(001) Bi₂Ba₃O₇ surface in #139, top layer O, then Ba by r2SCAN meta-GGA → surface energy 0.67 J/m²
(111̄) α-MoNiO₄ surface, top layer 3 O, then Mo by r²SCAN+U → surface energy 0.90 J/m²
Ti5O2 in C2/c, (331) surface, ending in Ti5O2 over Ti5O2 by r2SCAN meta-GGA → surface energy 2.23 J/m²
Tb3Tl5 in Cmcm, (110) surface, ending in half a plane of Tl over Tl by r2SCAN meta-GGA → surface energy 0.81 J/m²
(100) Cr₄BiAgO₁₄ surface in #79, top layer O, then O, a half layer of O and Cr by r2SCAN meta-GGA → surface energy 0.30 J/m²
Sc6Zr2N in C2/c, (010) surface, ending in 4 Sc over Sc2Zr2N by r2SCAN meta-GGA → surface energy 1.23 J/m²
(010) V₂BaO₆ surface in #12, top layer V2BaO6, then V2BaO6 by r2SCAN meta-GGA → surface energy 0.33 J/m²
(110) WVO₄ surface in #109, top layer 2 O, then VW by r²SCAN+U → surface energy 1.26 J/m²
(111̄) monoclinic CuF₂ surface in #14, top layer F, then F and 2 Cu by r2SCAN meta-GGA → surface energy 0.55 J/m²
(100) C₁₂H₈N₄S₄Zn surface in #15, top layer S, then CH by r²SCAN+rVV10 → surface energy 0.11 J/m²
(001) In₃Sc₂YTe₆ surface in #12, top layer a half layer of In, then 3 Te by r²SCAN+rVV10 → surface energy 0.27 J/m²
DyMo6S8 in R-3, (10-11) surface, ending in half a plane of Dy over S by r2SCAN meta-GGA → surface energy 0.63 J/m²
Ag2InGaO4 in P-3m1, (10-10) surface, ending in AgO2 over InGa by r2SCAN meta-GGA → surface energy 0.63 J/m²
(0001) TiScO₃ surface in #148, top layer Sc, then 3 O by r²SCAN+U → surface energy 1.51 J/m²
(112̄) MnPS₃ surface in #12, top layer S (out of PS), then S, Mn, P (out of PS) and S by r²SCAN+rVV10 → surface energy 0.39 J/m²
(100) MnCuSbO₆ surface in #102, top layer 3 O, then CuMnSb, pattern: 2 of 2 that end so by r²SCAN+U → surface energy 1.24 J/m²
(100) RhTaP surface in #62, top layer Ta, then Rh by r2SCAN meta-GGA → surface energy 2.18 J/m²
(110) A15 IrTi₃ surface, top layer a half layer of Ti, then Ti and Ir by r2SCAN meta-GGA → surface energy 2.18 J/m²
(0001) IrF₃ surface in #167, top layer a half layer of Ir, then 3 F by r2SCAN meta-GGA → surface energy 1.32 J/m²
(101) Gd2S3-type Y₂O₃ surface in #62, top layer Y, then O by r2SCAN meta-GGA → surface energy 1.28 J/m² [experiment: Y2O3 (cubic, Ia-3): mean surface energy = 1.66 J/m² (surface enthalpy)]
Sr6GaN5 in P63/mcm, (10-12) surface, ending in Sr over N by r2SCAN meta-GGA → surface energy 0.67 J/m²
(001) Hf₃Ge surface in #86, top layer Ge (out of HfGe), then Hf (out of HfGe), Hf, 2 Hf, Hf and HfGe by r2SCAN meta-GGA → surface energy 1.97 J/m²
(101) IrNb surface in #51, top layer Ir, then Nb by r2SCAN meta-GGA → surface energy 2.74 J/m²
(0001) Co₃NiBaO₈ surface in #166, top layer a half layer of Ba, then 4 O by r2SCAN meta-GGA → surface energy 0.76 J/m²
(101̄0) Hf₃Sc₂N₄ surface in #164, top layer ScHfN, then HfN₂ by r2SCAN meta-GGA → surface energy 2.81 J/m²
(101) Ga₂GeSe surface in #122, top layer a half layer of Ga, then Se by r2SCAN meta-GGA → surface energy 0.78 J/m²
LiMo2SbO8 in C2/c, (10-1) surface, ending in 2 O over O by r2SCAN meta-GGA → surface energy 0.41 J/m²
(101̄0) PbRbIO₆ surface in #182, top layer Pb (out of PbI), then 2 O, 2 O, I (out of PbI) and 2 O by r2SCAN meta-GGA → surface energy 0.86 J/m²
(001) β-Ta surface in #136, top layer a half layer of Ta, then 11 Ta by r2SCAN meta-GGA → surface energy 2.76 J/m² [experiment: Ta (bcc, Im-3m): mean surface energy = 2.8 J/m²]
(112) Pt₃MnLa₂Si₄ surface in #115, top layer Pt, then Si by r2SCAN meta-GGA → surface energy 1.35 J/m²
(100) Zn₂AgLa₃ surface in #123, top layer a half layer of La, then AgZn₂ by r2SCAN meta-GGA → surface energy 1.13 J/m²
(112̄0) BiIn₂ surface in #194, top layer BiIn2, then BiIn2 by r²SCAN+rVV10 → surface energy 0.44 J/m²